Simulation summary

According to ωB97M-V//ωB97X-D3(BJ), the gas-phase dissociative electron attachment e⁻ + V(O)Et3 → VEt3⁻ (rearranged) + O (remark: not checked against measurements) has a thermodynamic threshold energy at 0 K of 5.35 eV.
At the PBEsol ΔSCF on HSE06 geometries level, a C atom (bonded to 4 Si at 1.84 to 1.92 Å; 3.1 Å from the defect's centre; 1.9 Å into the 4H-SiC from the interface) at a C vacancy (charge +2; 3.7 Å into the 4H-SiC from the interface) in a stack of SiO2 on (1-100)-oriented SiC (4H polytype) (remark: atoms' shifts narrowly missed their lab check; one small model of the interface) shows a ΔEB(C 1s) relative to the same atom in the defect-free system of 1.01 eV, an initial-state part of the defect-induced C 1s BE shift (same atom, with vs. without the defect) of 1.18 eV and a final-state contribution to the C 1s core-level shift relative to the same atom without the defect of -0.17 eV.
At the r2SCAN level, an O atom (bonded to 1 In and 3 Zn; 2.73 Å from the defect) at an O vacancy with one H 2.2 Å away (charge -1; as H on metal; the missing O was bonded to 1 In and 3 Zn; the metals nearest to the vacant site are Zn at 1.6 Å, In at 1.9 Å, Zn at 2.1 Å, Zn at 2.2 Å and Zn at 3.2 Å) in amorphous indium zinc oxide with an atomic In:Zn ratio of 1:3 (remark: not checked against measurements; a learned potential made the glass; the structure isn't a minimum in HSE06; it may ionize in a larger cell; metals trap two of the electrons, and in HSE06 such forms are almost never as stable as charge +1; without the cell's charged background, about 0.2 eV higher per unit of positive charge; with the core hole its sign may differ) shows an O 1s XPS binding energy shift (initial-state approximation) referenced to the mean of all O sites in the defect-free film of 0.19 eV and an initial-state ΔBE(O 1s) vs. the same atom without the defect of -0.10 eV.
According to HSE06 ΔSCF on r2SCAN+rVV10 geometries, a C atom (bonded to H and 2 C, and to C of the surface) of intact adsorbed acetylacetone (enol) on clean diamond C(100)(2×1), symmetric-dimer reconstruction (coverage 0.99 per nm²) (remark: at best metastable, as a reacted form is lower) has a C 1s core ionization energy (relative to the vacuum level of the surface with no adsorbate, calibrated using one experimental peak) of 290.35 eV and a C 1s CLS relative to the substrate component of -0.65 eV.
At the r2SCAN+rVV10//rev-vdW-DF2 level, N2 adsorbed on the Mo(110) surface precovered with 2.9 × 10^14 (CH3)3CN/cm² (1.75 nm² cell) (remark: the same calculation in rev-vdW-DF2 missed its lab check on clean surfaces; the clean surface's cell may differ in width) shows a coverage-induced change in adsorption energy from the clean surface (positive if weaker) of 0.11 eV.
At the HSE06 level, an As vacancy with extra F near the Ga-terminated GaAs(001)/Al2O3 interface (1.7 Å into the GaAs from interface 1, the upper cation-terminated (001) face of GaAs against Al2O3) (remark: one site in one model; the defect moves or rebonds away from this site; includes a wider rearrangement of the stack; a lower state of another sort isn't counted; its depth differs with its charge; not checked against measurements) shows an energy gained by moving F from an interstitial site 8.4 Å into GaAs to the bound site, EF at the gap centre of GaAs of 2.24 eV.
According to LC-ωPBE-D3(BJ)/SMD//B3LYP-D4 with no outer waters and a literature proton hydration energy, the dissociation of [In(C2H3N3)2(H2O)4]³⁺ into [In(C2H3N3)2(OH)(H2O)3]²⁺ and H⁺ in water (ligand, in any protonation state: 1,2,4-triazole) (remark: the same calculation in ωB97M-V/SMD missed its lab check; the method's mean absolute error on like measurements is 4.1 log units) has a dissociation constant (pKa, 25 °C) of 2.0.
At the LC-ωPBE-D3(BJ)/SMD//B3LYP-D4 level, the aqueous oxidation of the Si-Si bond of SiH(NH2)2-SiH3 (a cluster model of silicon-rich nitride) by peracetic acid (3 further explicit waters, etchant at 1 mol/L, multistep oxidation) (remark: this method missed its lab check; the change with temperature is unreliable) shows a log10 of the Eyring rate constant per bond (s⁻¹) at 80 °C and 1 M etchant of 6.0.
At the r2SCAN+rVV10 level, the ligand transfer F* + AlCl(CH3)2 → CH3* + AlFCl(CH3), which hands CH3 to the added Ga atom (originally bonded to 6 F) on GaF3(01-12) carrying one additional GaF3 formula unit (2.01 nm² cell) shows a q_Bader(Ga, reacting atom) at the TS of 2.17 e, a q_Bader(F, reacting atom) at the TS of -0.80 e, a q_Bader(Al, reacting atom) at the TS of 2.44 e and a q_Bader(C, reacting atom) at the TS of -0.76 e.
At the BEEF-vdW on rev-vdW-DF2 geometries level, an ordered monolayer of the aminosilane C16H37NSi (O-H* + R-SiMe2(NMe2) → O-SiMe2R* + HNMe2, R = dodecyl) on OH-saturated 4H-SiC(0001), each outermost Si carrying one OH (3.05 molecules per nm², 1 per cell) (remark: this kind of calculation missed its lab check; on the hexagonally stacked one of this polytype's two terraces; such changes were mostly too negative; the uncoated slab has two close forms, which differ in work function; the reference surface relaxed to a lower form) shows a work function shift ΔΦ on coating (vacuum-level step, excluding band bending) of -0.40 eV.
At the rev-vdW-DF2//r2SCAN+rVV10 level, the etch step *HfBr + HBr(g) → *HfBr-Br + H (on 1 O) (HBr splitting its H-Br bond; once the site has reacted with 1 HBr) on bare amorphous HfO2 (1.19 nm² cell) (remark: not checked against measurements; one patch of a glass that a learned potential made; other bonds change too) shows a ΔE_rxn for the same dissociation from isolated reactants to the lowest-energy product located (not necessarily the bonding shown in the equation) of -0.38 eV.
According to PBEsol on r2SCAN+rVV10 geometries, a short-circuited Mo(110)/HfO2(001)/Mo(110) capacitor with a polar Pca2_1 film (8 cation planes thick, bcc Mo strained to fit the film, abrupt single-domain model, polarization counted from cubic fluorite, with 1/2 H added for each outermost cation at its top interface, at the top electrode) (remark: the same calculation in r2SCAN+rVV10 missed its lab check; includes any change in the interface's bonding) has an electron barrier change ΔΦn upon polarization switching (away from the electrode minus toward it) of -0.42 eV.